Calculated properties

At the rev-vdW-DF2 level, 1L-GaSe on polar 1L-CuBiP2Se6 (√3×√3 on 1×1 cells, rotated by 30°, the polar layer strained to fit, the polar layer's dipole towards GaSe, which lies on its side with the Cu) (remark: not checked against measurements; sensitive to the choice of valence shells) shows an interlayer binding energy of 16.81 meV/Å² and an interlayer spacing between the facing atomic planes of 3.180 Å.
According to optB86b-vdW, a parallel bilayer of GaSe-type InS on SnSe2 sliding from AbC AbbA to AbC BccB stacking (sites lettered from the bottom, anions in capitals, strained to a common lattice) (remark: not checked against measurements; sensitive to the choice of valence shells) has an interlayer binding energy (in AbC AbbA stacking) of 19.71 meV/Å², a sliding barrier (out of AbC AbbA stacking) of 21.75 meV per unit cell, a sliding barrier per area (out of AbC AbbA stacking) of 1.694 meV/Å², a sliding barrier (out of AbC BccB stacking) of 15.81 meV per unit cell and a peak interlayer shear stress (out of AbC AbbA stacking) of 369 MPa.